First-principles data

| crystal | case | functional | remark | result |
|---|---|---|---|---|
| V_O–Cl pair near the SiO2/GaN heterointerface on the polar faces | 0.7 Å deep in a-SiO2 on Ga-face GaN (0001), interface 1 | HISS | one site in one model; not checked against measurements | binding energy (positive if bound) relative to a free Cl atom (charge +1 before and after) 4.61 eV; binding energy (positive if bound) relative to a free Cl atom (charge 0 before and after) 3.05 eV; binding energy (positive if bound) relative to a free Cl atom (Fermi level at the VBM of GaN) 2.10 eV; binding energy (positive if bound) relative to a free Cl atom (Fermi level at mid-gap of GaN) 4.13 eV |
| an N vacancy with added Cl near the interface of Al2O3 on Al0.25Ga0.75N(0001) | 1.5 Å into the Al0.25Ga0.75N from interface 1, the Ga face, (0001), of Al0.25Ga0.75N against Al2O3 | HSE | one site in one model; the defect moves or rebonds away from this site; a lower state of another sort isn't counted; not checked against measurements | binding energy (positive if bound) relative to a free Cl atom (Fermi level at the VBM of Al0.25Ga0.75N) 0.54 eV |